Relaxed structures from a DFT study of a neutral O atom on As's site in clean GaAs(001)-c(4×4)β

They can include metastable forms and reference structures, such as a clean host or a free molecule. Learned potentials proposed many of the starting structures, and made any amorphous part.

A slab (As61Ga48H12O, net moment 1 μB), relaxed in r2SCAN+rVV10 with the first 28 atoms held:
122
Lattice="11.2954 0 0 0 11.2954 0 0 0 32.5" pbc="T T F"
H 3.413 0.589 6
H 9.061 0.589 6
H 5.058 2.235 6
H 10.706 2.235 6
H 0.589 3.413 6
H 6.237 3.413 6
H 3.413 6.237 6
H 9.061 6.237 6
H 5.058 7.882 6
H 10.706 7.882 6
H 0.589 9.061 6
H 6.237 9.061 6
As 4.236 1.412 6.994
As 9.883 1.412 6.994
As 1.412 4.236 6.994
As 7.06 4.236 6.994
As 4.236 7.06 6.994
As 9.883 7.06 6.994
As 1.412 9.883 6.994
As 7.06 9.883 6.994
Ga 0 0 8.406
Ga 5.648 0 8.406
Ga 2.824 2.824 8.406
Ga 8.472 2.824 8.406
Ga 0 5.648 8.406
Ga 5.648 5.648 8.406
Ga 2.824 8.472 8.406
Ga 8.472 8.472 8.406
As 1.437 1.372 9.837
As 7.065 1.379 9.812
As 9.837 4.246 9.809
As 4.188 4.256 9.817
As 1.421 7.024 9.809
As 7.071 7.007 9.837
As 4.199 9.902 9.809
As 9.848 9.891 9.807
Ga 5.599 2.797 11.19
Ga 11.242 2.792 11.188
Ga 11.26 8.432 11.188
Ga 5.605 8.451 11.19
Ga 8.401 11.216 11.24
Ga 8.38 5.52 11.291
Ga 2.737 5.585 11.263
Ga 2.804 11.237 11.294
As 9.815 1.364 12.604
As 1.323 4.173 12.646
As 4.191 7.033 12.601
As 9.82 7.003 12.588
As 1.361 9.83 12.636
As 4.268 1.384 12.685
As 6.977 4.093 12.726
As 6.992 9.845 12.653
Ga 2.765 2.78 14.03
Ga 5.569 5.612 14.031
Ga 11.166 5.571 14.029
Ga 8.413 8.407 14
Ga 2.819 8.472 14.031
Ga 11.24 11.262 14
Ga 8.292 2.53 14.141
Ga 5.827 0.104 14.156
O 7.321 1.064 15.071
As 1.327 1.388 15.43
As 9.709 4.134 15.448
As 4.126 4.236 15.416
As 6.975 7.036 15.433
As 1.312 7.053 15.383
As 9.782 9.876 15.367
As 4.235 9.95 15.45
Ga 8.266 0.111 16.525
Ga 5.548 2.771 16.753
Ga 11.203 2.808 16.845
Ga 2.694 5.642 16.803
Ga 11.198 8.477 16.782
Ga 8.351 5.62 16.862
Ga 5.562 8.454 16.851
Ga 2.734 11.291 16.859
As 9.689 1.381 18.123
As 6.973 10.008 18.113
As 4.114 1.462 18.235
As 1.321 4.238 18.233
As 6.901 4.188 18.217
As 4.087 7.042 18.215
As 9.803 7.083 18.201
As 1.268 9.882 18.219
Ga 8.439 8.617 19.538
Ga 5.536 0.039 19.593
Ga 11.124 0.005 19.617
Ga 8.343 2.796 19.595
Ga 5.435 5.567 19.612
Ga 11.199 5.66 19.615
Ga 2.678 8.47 19.615
Ga 2.692 2.835 19.696
As 6.942 7.108 20.746
As 9.821 4.173 20.949
As 4.054 9.961 20.944
As 1.244 1.413 21.039
As 6.94 1.416 21.067
As 1.292 7.062 21.075
As 4.074 4.212 21.192
As 9.787 9.933 21.163
Ga 8.343 5.685 22.087
Ga 5.531 8.483 22.114
Ga 2.676 0.018 22.482
Ga 11.169 2.825 22.514
Ga 8.45 0.212 22.567
Ga 5.423 2.633 22.561
Ga 2.499 5.553 22.582
Ga 0.073 8.588 22.551
As 6.992 4.39 23.632
As 9.63 7.016 23.647
As 4.239 7.135 23.655
As 6.872 9.772 23.66
As 4.003 1.336 24.082
As 9.841 1.517 24.111
As 1.191 4.15 24.109
As 1.373 9.99 24.087
As 6.029 6.165 25.101
As 7.842 7.979 25.103
As 8.712 3.459 25.16
As 10.551 5.281 25.168
As 3.304 8.871 25.166
As 5.127 10.706 25.165

A slab (As61Ga48H12O, net moment 1 μB), relaxed in r2SCAN+rVV10 with the first 28 atoms held:
122
Lattice="11.2954 0 0 0 11.2954 0 0 0 32.5" pbc="T T F"
H 3.413 0.589 6
H 9.061 0.589 6
H 5.058 2.235 6
H 10.706 2.235 6
H 0.589 3.413 6
H 6.237 3.413 6
H 3.413 6.237 6
H 9.061 6.237 6
H 5.058 7.882 6
H 10.706 7.882 6
H 0.589 9.061 6
H 6.237 9.061 6
As 4.236 1.412 6.994
As 9.883 1.412 6.994
As 1.412 4.236 6.994
As 7.06 4.236 6.994
As 4.236 7.06 6.994
As 9.883 7.06 6.994
As 1.412 9.883 6.994
As 7.06 9.883 6.994
Ga 0 0 8.406
Ga 5.648 0 8.406
Ga 2.824 2.824 8.406
Ga 8.472 2.824 8.406
Ga 0 5.648 8.406
Ga 5.648 5.648 8.406
Ga 2.824 8.472 8.406
Ga 8.472 8.472 8.406
As 1.423 1.373 9.808
As 7.069 1.375 9.841
As 4.193 4.244 9.818
As 9.845 4.247 9.807
As 1.421 7.021 9.841
As 7.071 7.022 9.803
As 4.196 9.895 9.807
As 9.847 9.899 9.817
Ga 5.576 2.781 11.22
Ga 11.255 2.789 11.181
Ga 8.394 5.575 11.241
Ga 5.611 8.433 11.174
Ga 11.261 8.466 11.22
Ga 2.751 11.218 11.248
Ga 2.744 5.542 11.286
Ga 8.429 11.228 11.286
As 6.993 4.172 12.638
As 4.191 7.018 12.593
As 9.835 7.014 12.594
As 6.99 9.816 12.637
As 4.126 1.36 12.654
As 9.899 1.377 12.652
As 1.336 4.109 12.695
As 1.35 9.881 12.698
Ga 8.437 2.777 14.018
Ga 5.565 5.586 14.013
Ga 11.219 5.591 14.017
Ga 2.791 8.424 14.016
Ga 8.444 8.43 14.013
Ga 5.572 11.238 14.017
Ga 0.109 0.13 14.184
Ga 2.604 2.59 14.183
O 1.353 1.355 15.419
As 7.008 1.356 15.392
As 4.124 4.134 15.388
As 9.876 4.137 15.444
As 1.36 7.004 15.391
As 7.008 7.004 15.423
As 4.126 9.886 15.443
As 9.877 9.888 15.389
Ga 2.59 0.124 16.662
Ga 0.117 2.596 16.661
Ga 5.581 2.769 16.777
Ga 2.758 5.578 16.787
Ga 8.424 5.581 16.845
Ga 5.582 8.432 16.837
Ga 11.248 8.435 16.777
Ga 8.424 11.244 16.788
As 9.889 1.325 18.155
As 4.116 1.396 18.151
As 1.387 4.115 18.158
As 6.978 4.148 18.206
As 4.146 6.984 18.2
As 9.862 7.033 18.199
As 1.32 9.897 18.156
As 7.024 9.862 18.207
Ga 8.448 2.744 19.555
Ga 5.507 5.515 19.601
Ga 11.263 5.561 19.552
Ga 2.741 8.454 19.551
Ga 8.498 8.499 19.601
Ga 5.554 11.27 19.553
Ga 2.77 2.772 19.666
Ga 11.235 11.241 19.666
As 7.003 7.006 20.79
As 9.898 4.112 20.936
As 4.105 9.903 20.936
As 7.001 1.359 21.003
As 1.355 7.007 21
As 1.355 1.359 21.057
As 4.144 4.149 21.169
As 9.86 9.865 21.17
Ga 8.418 5.59 22.107
Ga 5.587 8.424 22.105
Ga 8.5 0.153 22.533
Ga 5.503 2.566 22.533
Ga 11.247 2.763 22.5
Ga 2.56 5.508 22.532
Ga 0.149 8.505 22.532
Ga 2.757 11.25 22.501
As 7.066 4.305 23.645
As 9.704 6.942 23.643
As 4.301 7.071 23.643
As 6.938 9.709 23.644
As 4.101 1.271 24.078
As 9.903 1.447 24.077
As 1.267 4.107 24.077
As 1.442 9.906 24.078
As 6.095 6.1 25.086
As 7.909 7.913 25.085
As 8.796 3.382 25.164
As 10.627 5.214 25.164
As 3.377 8.799 25.163
As 5.209 10.632 25.163

A slab (As61Ga48H12O, net moment 1 μB), relaxed in r2SCAN+rVV10 with the first 28 atoms held:
122
Lattice="11.2954 0 0 0 11.2954 0 0 0 32.5" pbc="T T F"
H 3.413 0.589 6
H 9.061 0.589 6
H 5.058 2.235 6
H 10.706 2.235 6
H 0.589 3.413 6
H 6.237 3.413 6
H 3.413 6.237 6
H 9.061 6.237 6
H 5.058 7.882 6
H 10.706 7.882 6
H 0.589 9.061 6
H 6.237 9.061 6
As 4.236 1.412 6.994
As 9.883 1.412 6.994
As 1.412 4.236 6.994
As 7.06 4.236 6.994
As 4.236 7.06 6.994
As 9.883 7.06 6.994
As 1.412 9.883 6.994
As 7.06 9.883 6.994
Ga 0 0 8.406
Ga 5.648 0 8.406
Ga 2.824 2.824 8.406
Ga 8.472 2.824 8.406
Ga 0 5.648 8.406
Ga 5.648 5.648 8.406
Ga 2.824 8.472 8.406
Ga 8.472 8.472 8.406
As 1.417 1.38 9.809
As 7.084 1.372 9.841
As 4.19 4.245 9.818
As 9.835 4.257 9.81
As 1.424 7.005 9.841
As 7.068 7.024 9.804
As 4.201 9.892 9.8
As 9.847 9.901 9.817
Ga 5.597 2.791 11.2
Ga 11.245 2.801 11.182
Ga 5.611 8.434 11.177
Ga 11.252 8.445 11.199
Ga 2.754 11.215 11.229
Ga 2.732 5.522 11.303
Ga 8.385 5.585 11.253
Ga 8.45 11.24 11.303
As 4.164 1.353 12.604
As 6.985 4.179 12.648
As 4.183 7.012 12.589
As 9.828 7.023 12.604
As 1.359 9.842 12.648
As 6.995 9.826 12.633
As 9.919 1.396 12.685
As 1.316 4.091 12.728
Ga 8.428 2.798 14.044
Ga 5.535 5.582 14.025
Ga 11.199 5.602 14.043
Ga 2.784 8.418 14.01
Ga 8.448 8.463 14.024
Ga 5.579 11.247 14.01
Ga 0.19 0.105 14.133
Ga 2.63 2.517 14.13
O 1.666 1.055 15.075
As 6.974 1.391 15.402
As 4.06 4.132 15.394
As 1.327 7.039 15.402
As 6.958 7.056 15.421
As 4.133 9.88 15.422
As 9.88 9.955 15.395
As 9.778 4.235 15.479
Ga 2.593 0.121 16.571
Ga 8.397 0.002 16.801
Ga 5.542 2.81 16.791
Ga 11.223 2.787 16.839
Ga 2.707 5.607 16.8
Ga 11.208 8.476 16.79
Ga 8.342 5.664 16.87
Ga 5.55 8.466 16.852
As 4.03 1.449 18.124
As 1.268 9.984 18.129
As 9.764 1.399 18.242
As 1.315 4.242 18.245
As 6.909 4.213 18.227
As 4.087 7.037 18.206
As 9.799 7.103 18.219
As 6.973 9.923 18.214
Ga 5.476 0.039 19.544
Ga 2.679 8.534 19.542
Ga 8.336 2.815 19.623
Ga 5.438 5.577 19.623
Ga 11.194 5.675 19.62
Ga 8.437 8.57 19.623
Ga 11.178 0.017 19.675
Ga 2.701 2.83 19.674
As 6.941 7.07 20.806
As 4.042 9.969 20.943
As 6.889 1.423 21.039
As 9.825 4.187 20.964
As 1.292 7.121 21.036
As 1.293 1.423 21.076
As 4.074 4.209 21.186
As 9.802 9.937 21.186
Ga 8.347 5.662 22.139
Ga 5.523 8.489 22.117
Ga 2.694 0.019 22.519
Ga 8.425 0.223 22.538
Ga 11.179 2.833 22.514
Ga 2.491 5.586 22.536
Ga 5.413 2.634 22.579
Ga 0.082 8.597 22.577
As 6.991 4.374 23.672
As 9.636 7.019 23.671
As 4.234 7.14 23.656
As 6.871 9.778 23.658
As 4.015 1.332 24.117
As 9.827 1.519 24.086
As 1.198 4.185 24.087
As 1.382 9.993 24.117
As 6.021 6.174 25.109
As 7.837 7.989 25.109
As 8.728 3.45 25.185
As 10.56 5.283 25.183
As 3.312 8.866 25.184
As 5.144 10.699 25.185

A slab (As61Ga48H12O), relaxed in r2SCAN+rVV10 with the first 28 atoms held:
122
Lattice="11.2954 0 0 0 11.2954 0 0 0 32.5" pbc="T T F"
H 3.413 0.589 6
H 9.061 0.589 6
H 5.058 2.235 6
H 10.706 2.235 6
H 0.589 3.413 6
H 6.237 3.413 6
H 3.413 6.237 6
H 9.061 6.237 6
H 5.058 7.882 6
H 10.706 7.882 6
H 0.589 9.061 6
H 6.237 9.061 6
As 4.236 1.412 6.994
As 9.883 1.412 6.994
As 1.412 4.236 6.994
As 7.06 4.236 6.994
As 4.236 7.06 6.994
As 9.883 7.06 6.994
As 1.412 9.883 6.994
As 7.06 9.883 6.994
Ga 0 0 8.406
Ga 5.648 0 8.406
Ga 2.824 2.824 8.406
Ga 8.472 2.824 8.406
Ga 0 5.648 8.406
Ga 5.648 5.648 8.406
Ga 2.824 8.472 8.406
Ga 8.472 8.472 8.406
As 1.423 1.373 9.819
As 7.071 1.373 9.816
As 4.197 4.246 9.819
As 9.846 4.246 9.814
As 1.423 7.021 9.816
As 7.07 7.021 9.82
As 4.196 9.896 9.814
As 9.845 9.894 9.819
Ga 5.611 2.784 11.198
Ga 11.256 2.788 11.197
Ga 5.606 8.437 11.196
Ga 11.259 8.432 11.198
Ga 2.748 5.574 11.265
Ga 8.401 5.569 11.263
Ga 2.751 11.219 11.263
Ga 8.396 11.222 11.265
As 4.194 1.362 12.621
As 9.835 1.372 12.621
As 4.185 7.021 12.62
As 9.844 7.008 12.62
As 1.34 4.173 12.665
As 6.999 4.163 12.664
As 1.35 9.813 12.665
As 6.986 9.823 12.664
Ga 2.777 2.76 14.042
Ga 5.592 5.609 14.036
Ga 8.42 8.404 14.036
Ga 11.236 11.253 14.042
Ga 8.426 2.759 14.07
Ga 11.237 5.604 14.07
Ga 2.775 8.409 14.07
Ga 5.587 11.254 14.07
As 4.185 4.192 15.436
As 9.82 9.827 15.435
As 1.362 1.355 15.454
As 7.009 1.355 15.494
As 9.821 4.191 15.482
As 1.361 7.003 15.494
As 7.01 7.003 15.459
As 4.184 9.828 15.482
Ga 5.583 2.806 16.872
Ga 11.249 2.767 16.87
Ga 2.799 5.578 16.881
Ga 8.403 5.601 16.895
Ga 5.607 8.409 16.886
Ga 11.21 8.433 16.872
Ga 2.761 11.243 16.879
Ga 8.427 11.205 16.881
As 9.84 1.329 18.264
As 4.173 1.389 18.264
As 1.386 4.171 18.272
As 6.98 4.216 18.323
As 4.218 6.983 18.315
As 9.794 7.03 18.316
As 1.325 9.837 18.272
As 7.027 9.792 18.323
Ga 8.42 2.75 19.637
Ga 11.258 5.593 19.637
Ga 2.752 8.417 19.637
Ga 5.59 11.261 19.637
Ga 2.77 2.768 19.722
Ga 11.239 11.242 19.723
Ga 5.66 5.664 19.831
Ga 8.349 8.347 19.83
O 7.009 7.009 20.836
As 9.828 4.183 20.99
As 4.181 9.829 20.989
As 1.357 1.357 21.131
As 7.006 1.357 21.083
As 1.358 7.005 21.084
As 4.162 4.163 21.209
As 9.846 9.847 21.209
Ga 8.232 5.779 21.927
Ga 5.778 8.235 21.927
Ga 11.217 2.794 22.547
Ga 2.792 11.217 22.547
Ga 8.528 0.15 22.574
Ga 5.483 2.565 22.572
Ga 2.564 5.481 22.574
Ga 0.151 8.529 22.572
As 7.023 4.389 23.541
As 4.387 7.024 23.54
As 9.622 6.988 23.541
As 6.987 9.623 23.542
As 4.137 1.227 24.126
As 9.874 1.489 24.128
As 1.226 4.136 24.129
As 1.488 9.874 24.128
As 8.735 3.462 25.083
As 10.548 5.275 25.083
As 6.093 6.095 25.078
As 7.916 7.917 25.079
As 3.462 8.737 25.083
As 5.275 10.55 25.085
